Simulation summary

r2SCAN meta-GGA run on InGaZnO4 in the amorphous state, Zn atom (neighbours O at 1.96, 2.08 and 2.12 Å; H at 1.62 Å; nearest metal Zn at 2.88 Å; 1.62 Å from the defect) at an O vacancy holding one H (charge -1; as H on metal; the missing O was bonded to 1 In, 1 Ga and 1 Zn; nearest metals Ga at 1.4 Å, In at 1.7 Å, Zn at 2.2 Å, Zn at 3.3 Å and In at 3.5 Å) (remark: not checked against measurements; a learned potential made the glass; metals trap two of the electrons, and in HSE06 such forms are almost never as stable as charge +1; without the cell's charged background, about 0.2 eV higher per unit of positive charge; with the core hole its sign may differ) finished: initial-state Zn 1s core-level binding energy shift relative to the Zn average in the defect-free film = 0.46 eV, Zn 1s binding energy shift without final-state effects, relative to the same atom in the absence of the defect = 0.56 eV